Relaxed structures from a DFT study of cleavage through a sheet of In on Cu sites in the (111) plane of Cu (Fm-3m); 9.04 In per nm² or 1 per 2 primitive cells of the plane, neutral cell, cut between atomic planes 2.06 Å apart

They can include metastable forms, forms that only their symmetry keeps from distorting, and reference structures, such as a clean host or a free molecule. Many lattices were held, and may come from another functional. Learned potentials proposed many of the starting structures, and made any amorphous part.

A slab (13 Cu and 1 In atoms), relaxed in r2SCAN with the first 2 atoms held:
14
Lattice="2.5267 0 0 0 4.3764 0 0 0 24.9" pbc="T T F"
Cu 1.263 0.729 12.439
Cu 0 2.918 12.439
Cu 1.263 0.727 6.297
Cu 0 2.915 6.298
Cu 0 1.456 8.336
Cu 1.263 3.645 8.338
Cu 0 0.001 10.387
Cu 1.263 2.189 10.387
Cu 0 1.459 14.49
Cu 1.263 3.653 14.501
Cu 1.263 2.181 16.532
Cu 0 0.017 16.575
Cu 0 2.894 18.545
In 1.263 0.708 19.363

A periodic cell of the crystal with a sheet of the guest (13 Cu and 1 In atoms), relaxed in r2SCAN with its height free:
14
Lattice="2.5267 0 0 0 4.3764 0 -1.2634 0.7294 14.9596" pbc="T T T"
Cu 0 2.884 1.234
Cu 1.263 0.734 1.292
Cu 0 1.452 3.33
Cu 1.263 3.632 3.307
Cu 1.263 2.187 5.38
Cu 0 4.372 5.378
Cu 1.263 0.734 7.444
Cu 0 2.919 7.442
Cu 0 1.474 9.515
Cu 1.263 3.654 9.492
Cu 0 4.372 11.531
Cu 1.263 2.221 11.588
In 1.263 0.729 13.891
Cu 0 2.918 13.891
